Computed values

With r²SCAN, we obtain for BaSnZr2O6 (Imm2) a calculated energy band gap of 2.95 eV. Calculations on ordered Mg0.75Hg0.25O (#25) with HSE06 (remark: doubtful) yield a calculated energy band gap of 0.83 eV.